According to r2SCAN+rVV10, the band of the Si-O stretch of OH bonded to Hf and Si (mixed with the torsion of OH bonded to Si; 2 modes per cell) at the reacting site before the step Hf-O-H* + SiH(NMe2)3 → Hf-O-SiH(NMe2)2* + HNMe2 (earlier: HfCl4 binds at O-H and loses Cl as HCl, then H2O replaces the grafted group's Cl with OH, releasing HCl (three times)) on SiO2(101) (α-cristobalite, 4.9 single silanols/nm²) (slab model with a cell area of 1.6 nm²) has a mean length of the stretching bonds of 1.668 Å, a Cartesian force constant between the bond's two atoms (along the bond) of 19.9 eV/Å² and a share of the named motion in the band of 47 %.
According to r2SCAN with half a core hole, an O atom (neighbours Ga at 1.90 Å (which has 4 O), Zn at 1.94 Å (4 O), Ga at 2.06 Å (5 O), In at 2.41 Å (5 O)) in a-InGaZnO (In:Ga:Zn = 1:1:2) (defect-free, melt-quenched sample 8, broadened by 1 eV, energy scale aligned to the experimental peak of ZnO) (remark: such values missed their lab check; a learned potential made the glass) has an onset of the O K-edge absorption (where the cross-section reaches 0.25 Mb) of 532.35 eV, a centroid of the O K-edge absorption (over 528 to 548 eV) of 538.74 eV, a peak energy of the O K-edge absorption (1st of 3 peaks) of 535.7 eV, a peak energy of the O K-edge absorption (2nd of 3 peaks) of 537.7 eV and a peak energy of the O K-edge absorption (3rd of 3 peaks) of 544.9 eV.
At the rev-vdW-DF2 level, the band of the O-H stretch of OH bonded to two Zn (one mode per cell) at the reacting site after the step O-H* + O-AlMe2* → (O)2AlMe* + CH4 (earlier: AlMe3 monomer binds at O-H and loses Me as CH4) on a-InGaZnO4 (6.9 OH/nm²) (slab model with a cell area of 1.2 nm²) (remark: not checked against measurements; one small patch, and a learned potential made the glass; the product may have lower forms) shows an infrared intensity (per cell, field normal to the surface) of 24 km/mol.
At the RPBE//r2SCAN+rVV10 level, the removal of one surface atom as NH3(g) on rearranged, otherwise bare β-Si3N4(0001) slab with H adatoms at an areal density of 5.3 nm⁻² (in-plane supercell area: 1.50 nm2) (remark: not checked against measurements; a rebuilt layer, which a real surface needn't reach; an upper bound) shows a removal energy (at the easiest site found, with any ligands taken from the surface) of 3.76 eV.
According to r2SCAN meta-GGA, Au diffusion via vacancies in rhodium silicide (RhSi) (space group Pnma, orthorhombic) (Rh sublattice, paired with V_Rh, lattice parameters b < a < c, rich limits at the elemental references or the onset of spontaneous vacancy formation, other compounds not considered) (remark: this method missed its lab check; an upper bound; diffusion in real samples may be far faster) has an activation energy of diffusion with equilibrium vacancies (Rh-rich) of 5.77 eV and an activation energy of diffusion with equilibrium vacancies (Si-rich) of 4.08 eV.
At the rev-vdW-DF2 level, the reaction HCOOH* → HCO* + OH* on Ru(10-15) precovered with 1.2 dmpd per nm² (1.69 nm² cell, dmpd: 2,4-dimethylpentadienyl) shows a C-O distance in the transition state (breaking bond) of 2.10 Å, a magnitude of the transition state's imaginary frequency (rigid slab) of 166 cm-1, a net Bader charge on the adsorbate in the transition state of -0.77 e and a zero-point correction to the forward barrier of -0.08 eV.
At the DD-PBE0 + transition-state theory with r2SCAN prefactors level, H_i defect in amorphous In-Ga-Mg oxide, cation ratio In:Ga:Mg = 1:1:1 (N = 154 atoms, sample 5) (remark: a learned potential made the glass; the activation energy is too high, to judge by measurements on In-Ga-Zn oxides) shows an activation energy of the defect's diffusivity (charge +1, 100 to 400 °C) of 1.99 eV and a log10 of the diffusivity's Arrhenius prefactor in cm²/s (charge +1, 100 to 400 °C) of 0.3.
At the HSE06 hybrid DFT level, the La–vacancy complex (La_Zr–Vac_O) in zircon-type ZrSiO4 (charge 0, spin 1/2, about Cs symmetry, nucleus: O with 1 Si at 1.61 Å and 2 Zr at 2.15 to 2.31 Å, 1.61 Å from the atom with the most spin, mean of 2 alike) (remark: this charge is never the stable one) shows a principal ¹⁷O hyperfine value (smallest in size) of -22.0 MHz, a principal ¹⁷O hyperfine value (middle in size) of -22.5 MHz, a principal ¹⁷O hyperfine value (largest in size) of -51.9 MHz and a core-polarization part of the isotropic ¹⁷O hyperfine coupling of 7.59 MHz.
According to CCSD(T)//ωB97X-D3(BJ), the gas-phase dissociative ionization e⁻ + PhNMe2 → C8H10N⁺ (SMILES [CH2]N(C)c1ccccc1) + H + 2 e⁻ (parent molecule: N,N-dimethylaniline) has a thermochemical threshold energy at 0 K of 9.37 eV.
According to HISS, substitutional N on the O site in amorphous Ga-Zn-O (Ga:Zn = 1:2) (O site with d(O–Ga) = 1.85 Å and d(O–Zn) = 2.01, 2.01, 2.10 Å in the defect-free cell) (remark: a learned potential made the glass; not checked against measurements, and a related check on crystals missed; a single hole may be bound too weakly; one site in one model; may include the glass's own relaxation) has an effective correlation energy U of -0.12 eV.
According to r2SCAN meta-GGA, the Mn-C pair (Mn on Al's site and C off-centre on a vacant Ni site) in NiAl (space group Pm-3m) (CsCl type structure, 108-site supercell) has a Mn-C distance (in the most stable configuration found) of 1.90 Å.
According to r2SCAN meta-GGA, Sc on Hf's site next to Sc on Hf's site in HfZrO4 (space group Pc) (polar orthorhombic phase, Hf and Zr in alternate (001) planes, charge 0) has a Bader charge of O (one atom 2.9 Å from the defect's centre) of -1.32 e, a Bader charge of O (mean over 2 atoms 3.0 Å from the defect's centre) of -1.34 e, a Bader charge of O (one atom 3.1 Å from the defect's centre) of -1.32 e, a Bader charge of Zr (one atom 3.2 Å from the defect's centre) of 2.67 e, a Bader charge of O (one atom 3.7 Å from the defect's centre) of -1.33 e and a Bader charge of O (one atom 3.8 Å from the defect's centre) of -1.33 e.